Computed values

a-Si2N2O, reaction Si-O + H2S → Si-SH + H-O of one molecule with one Si-O bond, at one 1.64 Å bond picked as typical, with the attacked Si bonded to 1 O and 3 N, and the leaving O to 2 Si at an angle of 114° to the bond, in the product by r2SCAN+rVV10 (remark: a learned potential made the glass; other bonds change too; the attacked bond doesn't fully break) => Si–O distance for the scissile bond (attacked to departing atom) 1.82 Å, distance between the attacked Si and the S of the molecule 2.39 Å, distance d(S–H) between the molecule's S and the H being transferred 3.49 Å, O···H distance (leaving atom to transferred atom) 1.04 Å
a-La2Si2O7, reaction Si-O + HCl → Si-Cl + H-O of one molecule with one Si-O bond, at one 1.69 Å bond picked as typical, with the attacked Si bonded to 4 O, and the leaving O to 2 Si and 1 La at angles of 90° and 135° to the bond, with the molecule beside it, before it reacts by r2SCAN+rVV10 (remark: a learned potential made the glass; other bonds change too) => Si–O distance for the scissile bond (attacked to departing atom) 1.67 Å, distance between the attacked Si and the Cl of the molecule 3.09 Å, distance d(Cl–H) between the molecule's Cl and the H being transferred 1.34 Å, O···H distance (leaving atom to transferred atom) 1.56 Å
amorphous Y2Si2O7, reaction Si-O + NH3 → Si-NH2 + H-O of one molecule with one Si-O bond, at one 1.64 Å bond picked as typical, with the attacked Si bonded to 4 O, and the leaving O to 2 Si and 1 Y at angles of 101° and 121° to the bond, with the molecule beside it, before it reacts by r2SCAN+rVV10 (remark: a learned potential made the glass; other bonds change too) => Si–O distance for the scissile bond (attacked to departing atom) 1.77 Å, distance between the attacked Si and the N of the molecule 1.93 Å, distance d(N–H) between the molecule's N and the H being transferred 1.06 Å, O···H distance (leaving atom to transferred atom) 2.26 Å